Calculations on a C atom (in CH3; bonded to 3 H, and to Si of the surface) of reacted CH2 (turned into CH3 (with H from the slab, on Si)) on H-capped Si(111) with H bonded 1:1 to the top-layer Si atoms (adsorbed at a surface density of 0.87 × 10¹⁴ per cm²) with r2SCAN on r2SCAN+rVV10 geometries (remark: other products may be lower) yield a C Bader charge (ground state) of -0.76 e, a C Bader charge (core-hole state, incl. hole charge) of -1.39 e and a number of electrons gained by the adsorbate on core-hole formation from Bader analysis, which overestimates the charge transfer of 0.28.
Calculations on the reaction Cu(hfac)(vtms)* → Cu(hfac)* + vtms* on Cu(111) (hfac: hexafluoroacetylacetonate, vtms: vinyltrimethylsilane, SiC5H12) with r2SCAN+rVV10//rev-vdW-DF2 (remark: the same calculation in rev-vdW-DF2 missed its lab check; only an estimate, as no saddle converged) yield an E_a from the adsorbed reactant of 0.59 eV and an apparent activation energy relative to the gas-phase reactant of -1.10 eV.
Calculations on an O atom (bonded to 1 In and 2 Ga; 2.81 Å from the defect) at an O vacancy (charge +2; the missing O was bonded to 2 In and 1 Ga; nearest metals In at 2.2 Å, In at 2.3 Å, Ga at 2.8 Å, Ga at 3.3 Å and Ga at 3.5 Å) in amorphous In-Ga oxide (In:Ga = 1:2) with r2SCAN (remark: such values missed their lab check; a learned potential made the glass; includes a lasting rearrangement of the glass) yield a ¹⁷O quadrupole coupling constant (C_Q) of 5.91 MHz and an electric-field-gradient (EFG) asymmetry η of 0.14.
With LDA, we obtain for wurtzite-structure ZnO containing 8.33 at.% sodium and 8.33 at.% boron relative to total cations (zero stress, one Zn₄₀Na₄B₄O₄₈ special quasirandom structure (SQS)) (remark: not checked against measurements) a lattice constant a of 3.193 angstrom and a lattice constant c of 5.077 angstrom.
With B3LYP-D4/C-PCM, we obtain for TS3 for In–As cleavage by HF in the InAs cluster model In(OH)₂(H₂O)-AsH₂ in aqueous solution (no further explicit waters, etchant at 1 mol/L, a path on which the metal first binds the new group; at this point: In-As breaks) an In–As(leaving group) distance of 3.637 angstrom and a magnitude of the imaginary wavenumber of 69 cm^-1.
Calculations on Zn_Ni in the outermost plane of the ferromagnetic Ni(100) surface with RPBE on rescaled rev-vdW-DF2 geometries (remark: the same calculation in rev-vdW-DF2 missed its lab check on pure metals) yield a formation energy of substitutional Zn on the Ni site, referenced to solid Zn and ferromagnetic solid Ni of -0.90 eV and a segregation energy relative to the equivalent site 5.2 Å below the surface (negative if this site is favored) of -0.50 eV.
Calculations on the etch step (*O)Si(CH3)3 + HF(g) + HF(g) → (*O)SiF(CH3)2 + CH4(g) + HF(g) (HF replacing CH3, with a second HF as the proton's relay) on α-cristobalite SiO2(101) with 2.4 OSiMe3 and 2.4 OH per nm² (1.63 nm² cell) with rev-vdW-DF2//r2SCAN+rVV10 (remark: not checked against measurements) yield a combined adsorption energy of the two reactant molecules before reaction (negative = exothermic) of -1.34 eV, a reaction energy from the separated reactants to the separated products of -1.69 eV, a ΔE (separated reactants → separated products, best site) of -1.96 eV and a reaction energy before product desorption, relative to the separated reactants of -2.12 eV.
With HSE06, we obtain for the Ta_Hf–Nᵢ complex in m-hafnia (charge -3, spin 1/2, about C1 symmetry, nucleus: O with 3 Hf at 2.04 to 2.19 Å, part of the defect, 3.21 Å from the atom with the most spin) a PAW-sphere p spin population of the atom of 0.020 electrons.